We ran MS2 on ordered W0.5Mo0.5S2 (P-6m2) (remark: doubtful: it includes the strain energy of another functional's geometry) and found that its energy of formation is -0.86 eV/atom.
We ran revTPSS on GaBAs2 (R3m) (remark: doubtful: it includes the strain energy of another functional's geometry) and found that its energy of formation is 0.06 eV/atom.
When ZrTi3Ge4Si4 (C2) is calculated with DFT (PBE) (remark: doubtful: it includes the strain energy of another functional's geometry), the energy of formation is -0.47 eV/atom.
We ran DFT (PBE) on CoNiSi4 (P4/mmm) (remark: doubtful: it includes the strain energy of another functional's geometry) and found that its energy of formation is -0.41 eV/atom.
When Ge7C (P3m1) is calculated with DFT (LDA) (remark: doubtful: it includes the strain energy of another functional's geometry), the energy of formation is 0.37 eV/atom.
When Ni4AuCuSn2 (R-3m) is calculated with DFT (r2SCAN) (remark: doubtful: it includes the strain energy of another functional's geometry), the energy of formation is -0.09 eV/atom.
We ran DFT (r2SCAN) on NiBr2 (P-3m1) (initially octahedrally coordinated, 1T) (remark: doubtful: it includes the strain energy of another functional's geometry) and found that its energy of formation is -0.82 eV/atom. When it is measured, the formation enthalpy is -212 kJ/mol (CdI2 type).
We ran r2SCAN+rVV10 on ScAlBN3 (Cmcm) (remark: doubtful: it includes the strain energy of another functional's geometry) and found that its energy of formation is -1.17 eV/atom.